First-principles data

the gas-phase dissociative ionization e⁻ + FeH(CO)3 → FeH(CO)2 + CO⁺ + 2 e⁻ was studied in CCSD(T)//ωB97X-D3(BJ) (remark: not checked against measurements; some of this molecule's thresholds have a large triples correction; a ground state's spin is unsure), where its thermochemical threshold energy at 0 K equals 15.86 eV.
Within PBE0-D3(BJ)//ωB97X-D3(BJ), the gas-phase dissociative electron attachment e⁻ + BMe2(dmp) → BMe(dmp) + CH3⁻ (dmp: 3-dimethylaminopropyl) (remark: not checked against measurements) is found to have a thermochemical threshold energy at 0 K of 3.95 eV.
Within PBE0-D3(BJ)//ωB97X-D3(BJ), the gas-phase dissociative ionization e⁻ + MoCl5(OSiMe3) → MoCl4(OSiMe3)⁺ + Cl + 2 e⁻ (remark: not checked against measurements) is found to have a thermochemical threshold energy at 0 K of 9.75 eV.
Within B2GP-PLYP-D3(BJ)//ωB97X-D3(BJ), the gas-phase channel e⁻ + Mo(CO)₅·C5H5N → Mo(CO)₅ + C5H5N•⁺ + 2 e⁻ (py: pyridine) (remark: not checked against measurements) is found to have a thermochemical threshold energy at 0 K of 10.72 eV.
Within CCSD(T)//ωB97X-D3(BJ), gas-phase negative ion formation via e⁻ + SeCl(NiPr₂) → Se(NiPr₂) + Cl⁻ (remark: not checked against measurements) is found to have a thermochemical threshold energy at 0 K of -1.03 eV.
the gas-phase dissociative ionization e⁻ + MoMeCl5 → MoCl5⁺ + CH3 + 2 e⁻ was studied in CCSD(T)//ωB97X-D3(BJ) (remark: not checked against measurements; some of this molecule's thresholds have a large triples correction), where its thermochemical threshold energy at 0 K equals 9.72 eV.
Within CCSD(T)//ωB97X-D3(BJ), the gas-phase ion-pair formation e⁻ + Ta(NtBu)F → Ta(NtBu)⁺ + F⁻ + e⁻ (remark: not checked against measurements; a ground state's spin is unsure) is found to have a thermochemical threshold energy at 0 K of 9.71 eV.
dissociative ionization of gas-phase ZrF₄(CO) by electron impact to give ZrF₃(CO)⁺ + F + 2e⁻ was studied in CCSD(T)//ωB97X-D3(BJ) (remark: not checked against measurements), where its thermochemical threshold energy at 0 K equals 13.67 eV.
Within B2GP-PLYP-D3(BJ)//ωB97X-D3(BJ), the gas-phase dissociative ionization e⁻ + InCl2(hfac) → InCl2⁺ + hfac + 2 e⁻ (hfac: hexafluoroacetylacetonato) (remark: not checked against measurements) is found to have a thermochemical threshold energy at 0 K of 12.09 eV.
Within B2GP-PLYP-D3(BJ)//ωB97X-D3(BJ), the gas-phase dissociative ionization e⁻ + CrO2(NEtMe)2 → CrO(NEtMe)2⁺ + O + 2 e⁻ (remark: not checked against measurements; the double hybrid and the other functionals disagree) is found to have a thermochemical threshold energy at 0 K of 14.36 eV.
the gas-phase dissociative ionization e⁻ + CoF(iPr-amd) → CoF⁺ + iPr-amd + 2 e⁻ (iPr-amd: N,N'-diisopropylacetamidinato) was studied in r2SCAN-D4//ωB97X-D3(BJ) (remark: not checked against measurements), where its thermochemical threshold energy at 0 K equals 12.80 eV.
the gas-phase dissociative ionization e⁻ + Nb(iPr)F4 → NbF4 + iPr⁺ + 2 e⁻ was studied in B2GP-PLYP-D3(BJ)//ωB97X-D3(BJ) (remark: not checked against measurements), where its thermochemical threshold energy at 0 K equals 9.51 eV.
Within ωB97M-V//ωB97X-D3(BJ), the gas-phase dissociative ionization e⁻ + SbH(tBu)2 → Sb(tBu)2 + H⁺ + 2 e⁻ (remark: not checked against measurements) is found to have a thermochemical threshold energy at 0 K of 16.28 eV.
Within CCSD(T)//ωB97X-D3(BJ), the gas-phase dissociative ionization e⁻ + BMe2(Me-amd) → BMe2⁺ + Me-amd + 2 e⁻ (Me-amd: N,N'-dimethylacetamidinato) (remark: not checked against measurements) is found to have a thermochemical threshold energy at 0 K of 11.23 eV.
Within ωB97M-V//ωB97X-D3(BJ), the gas-phase dissociative ionization e⁻ + Pt(NH2)(acac) → Pt(acac)⁺ + NH2 + 2 e⁻ (acac: acetylacetonato) (remark: not checked against measurements) is found to have a thermochemical threshold energy at 0 K of 10.56 eV.
the gas-phase dissociative ionization e⁻ + CoCp(CO)(py) → Co(CO)(py) + Cp⁺ + 2 e⁻ (py: pyridine) was studied in r2SCAN-D4//ωB97X-D3(BJ) (remark: not checked against measurements; a ground state's spin is unsure), where its thermochemical threshold energy at 0 K equals 10.85 eV.
the gas-phase dissociative electron attachment e⁻ + Nb(SiMe3)F4 → NbF4⁻ + SiMe3 was studied in r2SCAN-D4//ωB97X-D3(BJ) (remark: not checked against measurements), where its thermochemical threshold energy at 0 K equals 0.68 eV.
the gas-phase dissociative ionization e⁻ + Zr(OMe)4(PH3) → Zr(OMe)3(PH3)⁺ + OCH3 + 2 e⁻ was studied in PBE0-D3(BJ)//ωB97X-D3(BJ) (remark: not checked against measurements), where its thermochemical threshold energy at 0 K equals 9.14 eV.
Within CCSD(T)//ωB97X-D3(BJ), the gas-phase dissociative electron attachment e⁻ + CuH(vtms) → Cu(vtms)⁻ (as loosely held pieces) + H (vtms: vinyltrimethylsilane) (remark: not checked against measurements) is found to have a thermochemical threshold energy at 0 K of 2.58 eV.
the gas-phase channel e⁻ + NbCl₅·C5H5N → NbCl₅ + C5H5N•⁺ + 2 e⁻ (py: pyridine) was studied in ωB97M-V//ωB97X-D3(BJ) (remark: not checked against measurements), where its thermochemical threshold energy at 0 K equals 10.27 eV.
the gas-phase ion-pair formation e⁻ + Sc(NMe2)3 → Sc(NMe2)2⁺ + NMe2⁻ + e⁻ was studied in PBE0-D3(BJ)//ωB97X-D3(BJ) (remark: not checked against measurements), where its thermochemical threshold energy at 0 K equals 8.46 eV.
Within PBE0-D3(BJ)//ωB97X-D3(BJ), the gas-phase dissociative ionization e⁻ + V(O)Et3 → V(O)Et2⁺ + C2H5 + 2 e⁻ (remark: not checked against measurements) is found to have a thermochemical threshold energy at 0 K of 8.96 eV.
the gas-phase dissociative ionization e⁻ + MnCp(CO)2(NCMe) → MnCp(CO)2 + MeCN⁺ + 2 e⁻ (NCMe: acetonitrile) was studied in B2GP-PLYP-D3(BJ)//ωB97X-D3(BJ) (remark: not checked against measurements; the double hybrid and the other functionals disagree; a ground state's spin is unsure; spin-contaminated), where its thermochemical threshold energy at 0 K equals 14.12 eV.
Within ωB97M-V//ωB97X-D3(BJ), the gas-phase ion-pair formation e⁻ + Cr(CO)5(PH3) → Cr(CO)5⁻ + PH3⁺ + e⁻ (remark: not checked against measurements) is found to have a thermochemical threshold energy at 0 K of 9.35 eV.